First-principles data

With r2SCAN+rVV10, we obtain for monoclinic C16H14CuO6 [P21/c, no. 14] a mh* along c of 6.8 mₑ and a b-axis hole effective mass of 22 mₑ. Calculations on orthorhombic In1 Pt3 Sn2 Y3 [Amm2, no. 38] with r²SCAN yield a R at λ = 450 nm of 47 %, a R at λ = 550 nm of 47 %, a R at λ = 633 nm of 51 % and a R at λ = 650 nm of 51 %. Calculations on orthorhombic B4 Cr1 Tb1 [Pbam, no. 55] with r²SCAN yield a shortest B–B bond length of 1.72 Å, a minimum Cr–B interatomic distance of 2.28 Å and a minimum Tb–B interatomic distance of 2.63 Å. Calculations on orthorhombic F8 Po1 Ra2 [Imm2, no. 44] with r²SCAN yield a CBM effective mass of 3.40 mₑ. Calculations on tetragonal Ba2 In1 Rh3 Sn4 [P-4m2, no. 115] with HSE06 yield a computed electronic band gap of 0.00 eV. With r²SCAN, we obtain for monoclinic C3 V2 Zr2 [C2/m, no. 12] an elastic stiffness constant C11 of 353 GPa, an elastic stiffness constant C12 of 133 GPa, an elastic stiffness constant C13 of 134 GPa, an elastic stiffness constant C22 of 384 GPa, an elastic stiffness constant C23 of 119 GPa and an elastic stiffness constant C33 of 376 GPa. Calculations on cubic Ga1 Li2 Pd1 [F-43m, no. 216] with r²SCAN yield a bulk modulus B0 of 75 GPa. Calculations on BaMgCu [P-62m] with r²SCAN yield a (ρλ)_max (worst transport axis) of 26.1 ×10⁻¹⁶ Ω m². Calculations on Cr2Pt9Ag [P4/mmm] with r²SCAN yield a chromium 3d occupation number per atom of 4.9, an EF-referenced center of mass of the occupied Cr 3d partial DOS of -2.21 eV, a platinum 5d occupation number per atom of 9.0, an EF-referenced center of mass of the occupied Pt 5d partial DOS of -3.46 eV, a silver 4d occupation number per atom of 9.8 and an EF-referenced center of mass of the occupied Ag 4d partial DOS of -4.48 eV. Calculations on Sr6SbS4 [Cmcm] with r2SCAN+rVV10 yield a minimum Sr–S interatomic distance of 2.94 Å and a minimum Sr–Sb interatomic distance of 3.28 Å. Calculations on Tl6O2Se [P31m] with HSE06 yield a computed minimum direct band gap of 1.34 eV, a computed SOC-corrected band gap of 0.79 eV and a computed min. direct gap (incl. SOC) of 1.25 eV. Calculations on WMnIr6 [P4/mmm] with r²SCAN yield a tungsten 5d occupation number per atom of 4.8, an EF-referenced center of mass of the occupied W 5d partial DOS of -3.88 eV, a manganese 3d occupation number per atom of 5.5, an EF-referenced center of mass of the occupied Mn 3d partial DOS of -2.92 eV, an iridium 5d occupation number per atom of 7.9 and an EF-referenced center of mass of the occupied Ir 5d partial DOS of -3.59 eV.